Calculated properties

Within HSE06+D3, C10H10Br4N2Pt [C2/m] (+4.5% shear strain between [001] and [010]) is found to have a calculated minimum direct energy gap of 1.786 eV, an energy difference ΔE with respect to the unstrained lattice of -0.040 meV/atom and a σ_shear of 0.019 GPa.
ScCsTe2O8 [#164] was studied in hybrid DFT (HSE06), where its calculated minimum direct energy gap equals 4.843 eV.
Within rVV10, C12H24N2S2 [#2] (at p = 4.5 GPa) is found to have a calculated minimum direct energy gap of 1.778 eV.
GaAl2P3 [#9] (ε = +2% along [100], all other strain components zero) was studied in hybrid DFT (HSE06), where its calculated minimum direct energy gap equals 2.699 eV, its orientationally averaged effective hole mass (harmonic average) equals 0.310 m_e, its energy difference ΔE with respect to the unstrained lattice equals 4.142 meV/atom and its uniaxial stress (tension positive) equals 3.329 GPa.
Within r2SCANh, C18H10Cl2O2Te2 [#2] is found to have a calculated minimum direct energy gap of 1.519 eV.
Within QSGW, GeSiO3 [Pm-3m] is found to have a calculated minimum direct energy gap of 4.000 eV and a median of the energy distribution of optical transitions of 7.786 eV.
Sr2Ca2AsBiO [#107] (biaxial ε∥ = +3%, (110) plane) was studied in hybrid DFT (HSE06), where its calculated minimum direct energy gap equals 1.673 eV and its median of the energy distribution of optical transitions equals 4.299 eV.
Within DFT (LDA), C11H24Cl6Ga2Te2 [#2] is found to have a calculated minimum direct energy gap of 3.781 eV.